When BHBr2* on Mo(111) is calculated with optB88-vdW//rev-vdW-DF2 (remark: the same calculation in rev-vdW-DF2 missed its lab check), the adsorption energy (negative if bound) is -2.90 eV and the formation energy (against HBr(g), BH3(g) and H2(g)) is -4.46 eV.
We ran r2SCAN+rVV10 on a top Al atom (originally bonded to 4 F and 2 O) carrying 2 acac (the surface has 2 F fewer) on amorphous AlOF (in a rebuilt form of the surface, 1.39 nm² cell) (remark: a state may be metastable; one site of one small amorphous model) and found that its Bader charge of the Al atom is 2.62 e, its total Bader charge of the ligands is -1.71 e, its outward displacement of the Al atom is 0.03 Å, its length of the Al atom's shortest bond to the surface is 1.81 Å and its number of the Al atom's remaining bonds to the surface is 4.
When gaseous Se(NMe2)2 (name: bis(dimethylamido)selenium) is calculated with r2SCAN-D4//ωB97X-D3(BJ) (remark: not checked against measurements; the ion is at best metastable), the adiabatic electron affinity is 0.31 eV and the anion vertical detachment energy is 1.38 eV.
When the breakup of surface-bound CH2CHCHC into surface-bound CHCHCHC and H fragments on (021)-oriented, Si-terminated C49 TiSi2 (crystal axes chosen so that a < c < b) is calculated with r2SCAN+rVV10//rev-vdW-DF2 (remark: the same calculation in rev-vdW-DF2 missed its lab check), the activation barrier from the adsorbed reactant is 1.00 eV.
We ran RPBE//rev-vdW-DF2 on the dissociation of SiHBr2* into SiHBr* and Br* on the Si-terminated TiSi(210) surface (lattice parameters b < c < a) (remark: not checked against measurements) and found that its reaction energy (each species adsorbed separately) is -0.07 eV.
We ran DFT (LDA) on Te-doped t-Hf0.5Zr0.5O2 (P42/nmc, 12.5% Te on cation sites) (stress-free, one quasi-random Hf14Zr14Te4O64 cell) (remark: not checked against measurements; the tetragonal cell is distorted, and is tetragonal only on average; the cell is held, and may deform if free) and found that its mean optical permittivity is 5.68.
When the reaction H2O(g) → OH* + H* (dissociative adsorption; OH goes to the Ga rest atom and H to the Ga adatom) at an adatom and the nearest rest atom (bare Ga and bare Ga) on GaN (0001) surface, 2×2, Ga adatoms, otherwise adsorbate-free (1.05 nm² cell) is calculated with transition-state theory on RPBE//r2SCAN+rVV10 (remark: r2SCAN+rVV10 missed its lab check on barriers), the log10 of the rate of crossing the barrier in s⁻¹ (from the gas at 1 Torr, per free site, 900 °C) is 2.5, the log10 of the rate of crossing the barrier in s⁻¹ (from the gas at 1 Torr, per free site, 1100 °C) is 2.6, the log10 of the rate constant of crossing the barrier in s⁻¹ (from the adsorbed state, 700 °C) is 10.1, the log10 of the rate constant of crossing the barrier in s⁻¹ (from the adsorbed state, 900 °C) is 10.6 and the log10 of the rate constant of crossing the barrier in s⁻¹ (from the adsorbed state, 1100 °C) is 11.0.
We ran RPBE//rev-vdW-DF2 on cleavage of iodine from surface-bound SiI4, with SiI3 and I both staying adsorbed, on NbSi2(10-12) terminated by silicon (remark: not checked against measurements) and found that its reaction energy (each species adsorbed separately) is -1.37 eV.
We ran rev-vdW-DF2 on AlH(CH3)2F/γ-TiAl(110) (Al-terminated) (remark: some starts fell apart, so it may be short-lived) and found that its net Bader charge on the adsorbate is -0.95 e, its work function change on adsorption (one adsorbate per 1.37 nm²) is 0.20 eV and its highest harmonic wavenumber of the adsorbate is 3001 cm-1.
We ran DFT-HSE06 on wurtzite Al0.75Sc0.25N with Hf on 8.33% of the cation sites and C on 8.33% of the anion sites (stress-free, one quasi-random Al32Sc12Hf4C4N44 cell) (remark: the same calculation in r2SCAN+rVV10 missed its lab check) and found that its electromechanical coupling kt² is 18.0 %.
We ran r2SCAN on r2SCAN+rVV10 geometries on a surface Ru atom (bonded to 6 Al and 4 Ru, and to O and Si of the adsorbate; 0.2 Å above the adsorbate-free surface's top heavy atom) beside reacted Si(OEt)4 (split into C6H15O3Si (on Al and Ru) and C2H5O (on Al and Ru)) on pristine RuAl(110) (coverage 1.00 per nm²) (remark: other products may be lower) and found that its Bader charge of Ru (ground state) is -1.49 e and its Bader charge of Ru (with the core hole, counting its charge) is -1.41 e.
We ran DFT-HSE06 on an oxygen interstitial defect complexed with a hydrogen interstitial defect (O_i–H_i) in β-Si3N4 (net spin 1 μB at charge -2 and 0 μB at charge -3, in a metastable form at charge -2) (remark: one charge is never the lowest (negative U); the pair isn't bound at some charges; such values missed their lab check) and found that its relaxation energy (charge -2, from the geometry of charge -3) is 1.27 eV, its Huang Rhys factor (charge -2, from the geometry of charge -3) is 20, its effective phonon energy (charge -2, along the -2/-3 configuration coordinate) is 57 meV, its relaxation energy (charge -3, from the geometry of charge -2) is 1.74 eV, its Huang Rhys factor (charge -3, from the geometry of charge -2) is 21 and its effective phonon energy (charge -3, along the -2/-3 configuration coordinate) is 77 meV.
We ran transition-state theory on r2SCAN+rVV10 with PBEsol's prefactor on a single Ru adatom at an A step (with a square microfacet), with Ag in every third site of its edge, of Ru(0001) (remark: this method missed its lab check on barriers; the adatom is metastable, as it's lower once it enters or rearranges the surface; the program warned about an electronic state; the slab's magnetism may be an artefact; the added element's arrangement is assumed) and found that its rate per path of hopping on the terrace (25 °C) is 1.0 s⁻¹, its rate per path of hopping on the terrace (100 °C) is 330 s⁻¹, its rate per path of hopping on the terrace (250 °C) is 240000 s⁻¹ and its rate per path of hopping on the terrace (400 °C) is 9.4e+06 s⁻¹.
We ran r2SCAN ΔSCF on HSE06 geometries on the mean line of the regular Si atoms inside the amorphous SiO2 in a stack of SiO2 on Si0.5Ge0.5(001) strained to Si (remark: one small model of the interface; the alloy is an ordered stand-in; includes this model's interface dipole) and found that its core-level Si 2p binding energy (from the valence band maximum of Si0.5Ge0.5, calibrated to one measured line) is 104.08 eV.
We ran scalar-relativistic r2SCAN on an isolated Co⁰–Ni⁰ atom pair (lowest electronic state found, classical scattering by the repulsive part of the potential, Co striking Ni at rest, by laboratory energy) (remark: not checked against measurements) and found that its nuclear stopping cross section (at 200 eV) is 315 eV Å², its nuclear stopping cross section (at 601 eV) is 591 eV Å², its nuclear stopping cross section (at 2004 eV) is 1060 eV Å² and its nuclear stopping cross section (at 6012 eV) is 1700 eV Å².
When the gas-phase dissociation dmap → (CH3)2NCH2C(O)CH3 + H (parent molecule: 1-dimethylamino-2-propoxyl radical) is calculated with B2GP-PLYP-D3(BJ)//ωB97X-D3(BJ) (remark: not checked against measurements), the bond dissociation energy at 0 K is 0.46 eV.
We ran r2SCAN+rVV10 on Pbcn-phase HfO2 with Ce substituting 6.25% of the cations (clamped to the polar phase's (001) plane at -1% biaxial strain, in its own lowest orientation, one quasi-random Hf30Ce2O64 cell) and found that its volume per cation site is 36.77 Å³ and its mean in-plane stress (positive if tensile) is 1.0 GPa.
We ran RPBE//rev-vdW-DF2 on the reaction Co(acac)* + H* → Co* + Hacac* on Si-terminated CoSi2(111) (Hacac: acetylacetone (enol), acac: acetylacetonate) (remark: this method puts whole depositions too far uphill) and found that its reaction energy (each species adsorbed separately) is 0.48 eV.
When the reaction Si-O + HF → Si-F + H-O of one molecule with one Si-O bond in non-crystalline Zn2SiO4 (at one 1.6 Å bond picked for a low transition state, with the attacked Si bonded to 4 O, and the leaving O to 1 Si and 1 Zn at an angle of 109° to the bond) is calculated with PBE0-D3(BJ) on r2SCAN+rVV10 geometries (remark: a learned potential made the glass; a higher saddle may lie on the way), the calculated gap of the cell at Γ (at the transition state) is 4.88 eV.
We ran transition-state theory on ωB97M-V//r2SCAN+rVV10 on the reaction C4H9S* → C4H8 + S* + H* at a full inhibitor layer of butanethiol (bound by BuSH + OH* → C4H9S* + H2O; 3.3 per nm²) on amorphous HfO2 surface with an OH density of 6.7 nm⁻² (1.19 nm² cell) (remark: r2SCAN+rVV10 missed its lab check on layers' densities and losses; one patch of a glass that a learned potential made; with estimated vibrations) and found that its log10 of the net rate per site in s⁻¹, ignoring competing reactions (150 °C) is -15.0, its log10 of the net rate per site in s⁻¹, ignoring competing reactions (250 °C) is -9.7, its log10 of the net rate per site in s⁻¹, ignoring competing reactions (350 °C) is -6.1 and its log10 of the net rate per site in s⁻¹, ignoring competing reactions (450 °C) is -3.5.
We ran r2SCAN-D4/SMD//B3LYP-D4 on the aqueous cleavage of the B-F bond of [B(OH)F2-F]⁻ by water (3 further explicit waters, in pure water, dissociative path) (remark: this method missed its lab check; no saddle was found, so a constrained structure stands in for it) and found that its Gibbs energy of the first transition state relative to the separated reactants (B-F breaks, 25 °C) is 81.0 kJ/mol.
When the jump of one matrix copper atom into an adjacent vacant copper site in AlCu3 in Pmmn (2.56 Å jump with fractional vector -0.5, 0, -0.33, from the 4e Cu site to an equivalent one, with the a axis shorter than b) is calculated with r2SCAN + a wind-force scattering model (remark: this method missed its lab check), the electron-wind coefficient K, the wind's effective charge times the resistivity (negative if pushed along the electron flow) (current along the jump) is -70 μΩ cm, the electron-wind coefficient K, the wind's effective charge times the resistivity (negative if pushed along the electron flow) (current along a) is -96 μΩ cm and the electron-wind coefficient K, the wind's effective charge times the resistivity (negative if pushed along the electron flow) (current along c) is -18 μΩ cm.
When the recoil ejection of SiCl from the surface of Si(111) with singly terminated top-layer atoms (7.8 per nm² carrying Cl instead of H, any others keeping H) (kick along the outward normal to the group SiCl as a whole, which has 3 Si-Si bonds to the surface and whose Si lies 2.06 Å below the highest atom, 1.15 nm² cell at 0 K, one trajectory after a recoil of 8.435 eV) is calculated with r2SCAN molecular dynamics, the gain in potential energy (at 140.08 fs) is 6.81 eV and the gain in potential energy (at 181.07 fs) is 6.52 eV.
When an isolated pair of neutral B and Y atoms (lowest electronic state found, classical scattering by the repulsive part of the potential, by centre-of-mass energy) is calculated with scalar-relativistic Hartree-Fock (remark: not checked against measurements), the momentum-transfer cross section (at 100 eV) is 2.47 Å², the momentum-transfer cross section (at 300 eV) is 1.36 Å², the momentum-transfer cross section (at 1000 eV) is 0.599 Å² and the momentum-transfer cross section (at 3000 eV) is 0.248 Å².
We ran DFT-HSE06 on C on Si's site next to a vacancy of Si in 4H-SiC in P63mc (4H polytype, charge -1, spin 3/2, on the hexagonal site of Si and the quasi-cubic site of Si, about Cs symmetry, nucleus: C with 4 C at 1.57 to 1.69 Å, part of the defect, 1.57 Å from the atom with the most spin) and found that its principal ¹³C hyperfine value (smallest in size) is -9.21 MHz, its principal ¹³C hyperfine value (middle in size) is -10.2 MHz, its principal ¹³C hyperfine value (largest in size) is -10.3 MHz and its core-polarization part of the isotropic ¹³C hyperfine coupling is 1.28 MHz.
When the gas-phase dissociative electron attachment e⁻ + CMe2 → CMe + CH3⁻ is calculated with PBE0-D3(BJ)//ωB97X-D3(BJ) (remark: not checked against measurements; a ground state's spin is unsure), the thermochemical threshold energy at 0 K is 3.57 eV.
When an O atom (neighbours Ga at 2.01 Å (which has 6 O), In at 2.17 Å (6 O), Zn at 2.22 Å (5 O), In at 2.26 Å (5 O)) in amorphous oxide with a metal composition of In:Ga:Zn = 2:1:2 (defect-free, quenched sample 4, 1 eV broadening, energy scale calibrated to ZnO's measured peak) is calculated with LAK with a full core hole on r2SCAN geometries (remark: such values missed their lab check; a learned potential made the glass), the onset of the O K-edge absorption (where the cross-section reaches 0.25 Mb) is 531.42 eV, the centroid of the O K-edge absorption (over 528 to 548 eV) is 538.25 eV, the peak energy of the O K-edge absorption (1st of 2 peaks) is 534.4 eV and the peak energy of the O K-edge absorption (2nd of 2 peaks) is 539.4 eV.
We ran DFT-PBEsol on pseudomorphic Mo on V(110) (remark: the same calculation in r2SCAN+rVV10 missed its lab check on wetting) and found that its energy per atom to add monolayer 1 from the unstrained bulk metal (negative if it wets) is -0.06 eV, its energy per atom to add monolayer 2 from the unstrained bulk metal is 0.28 eV, its energy per atom to add monolayer 3 from the unstrained bulk metal is 0.19 eV, its change in surface energy from the first monolayer, against the bulk metal is -0.15 J/m², its binding energy per atom of the first monolayer against free atoms (positive if bound) is 7.18 eV and its energy per atom to bury the first monolayer under the substrate's top layer is 0.09 eV.
When interstitial H in amorphous In-Zn oxide (In:Zn = 1:3) (mean over samples) is calculated with DFT-HSE06 (remark: a learned potential made the glass; not checked against measurements; the RPA puts such levels lower in energy), the transition level below conduction band (+1/-1, between each charge's most stable site, counting only the hydride at -1) is -1.20 eV.
We ran transition-state theory on r2SCAN+rVV10 (no better than guessing on published processes) on the initial uptake of tetrakis(dimethylamido)titanium with no inhibitor on clean cobalt (0001) versus OH-terminated amorphous SiO2 (4.1 OH/nm²) (precursor at 10 Pa) (remark: this method missed its lab check on sticking probabilities; first steps on ideal surfaces, not a film's selectivity; one patch of a glass that a learned potential made; the slab has a lower form; this approach missed its lab check on selectivity; uptake on Co(0001) may be too high; uptake on SiO2 may be too high) and found that its log10 of the uptake rate on Co(0001) over that on SiO2 (150 °C) is 0.0, its log10 of the uptake rate on Co(0001) over that on SiO2 (250 °C) is 0.0 and its log10 of the uptake rate on Co(0001) over that on SiO2 (350 °C) is 0.6.
When WC in P-6m2 is calculated with RPBE on rescaled r2SCAN geometries, the bulk density of states at the Fermi level is 0.151 states/(eV atom).
We ran PBE0-D3(BJ)//ωB97X-D3(BJ) (ωB97X-V for some structures) on the gas-phase formation of W(C2H5)Cl5 and Zn(C2H5)Cl from WCl6 and Zn(C2H5)2 via ligand exchange (remark: not checked against measurements) and found that its activation enthalpy at 298 K (from separated reactants, singlet path) is 54.7 kJ/mol.